Computed values

We ran DFT-PBEsol on RbLiGeF6 [P312] and found that its arithmetic mean of the Voigt and Reuss shear moduli is 13.43 GPa, its Hill-averaged Young's modulus is 34.73 GPa, its elastic stiffness constant C11 is 49.12 GPa, its elastic stiffness constant C12 is 20.04 GPa and its elastic stiffness constant C13 is 17.17 GPa. We ran PBE0 on Sb3AlN3P [P3m1, no. 156] and found that its calculated Eg^dir is 1.140 eV. We ran HISS on Co3Si [P63/mmc, no. 194] (uniaxial strain ∥ [0001]: +2.4%) and found that its near-Fermi-level density of states (DOS, window half-width ≈ 0.2 eV) is 0.447 states/eV per atom, its total energy per atom referenced to zero strain is 8.596 meV atom⁻¹ and its uniaxial stress σ (positive in tension) is 11.72 GPa. We ran DFT-PBEsol on Sr3SiO [Imma, no. 74] and found that its formation energy from the elements is -1.4 eV/atom. We ran DFT-HSE06 on Sc4TiO8 [C2/m, no. 12] (under biaxial strain of +0.75% in the (010) plane) and found that its calculated band gap is 4.5 eV. When Zn4Se3Te [R3m] is calculated with BEEF-vdW, the θD from elastic constants is 247.4 K. We ran DFT-r2SCAN on CsVOBrCl3 [P1] and found that its mean atomic volume is 29 A^3/atom. We ran PET-OMAD-S (machine-learned potential) on NbTiRuC [P-6m2, no. 187] and found that its elastic stiffness constant C44 is 34.30 GPa, its ν_VRH is 0.357, its isotropic aggregate VP is 6.269 km s⁻¹, its aggregate shear-wave velocity VS is 2.955 km s⁻¹ and its θD from elastic constants is 421.9 K. We ran DFT-PBEsol on Sc3Rh3FeCo2Cd3 [Imm2, no. 44] and found that its mean atomic volume is 15 A^3/atom. When CdInAsS [R3m] (+0.75% uniaxial strain along [0001]) is calculated with DFT-r2SCAN, the total energy per atom referenced to zero strain is 0.342 meV atom⁻¹ and the uniaxial stress σ (positive in tension) is 0.629 GPa. When LuAlNb2O8 [Cm] is calculated with HSE06+BSE (remark: doubtful), the binding energy of the lowest Q = 0 exciton is 0.733 eV, the lowest dipole-allowed exciton energy is 4.404 eV and the RI at 589 nm (incl. excitons) is 2.110. When NbRu2 [Immm, no. 71] is calculated with PET-OMat-S (machine-learned potential) (remark: without LO-TO splitting), the highest-frequency Γ mode without LO–TO splitting is 197 cm⁻¹.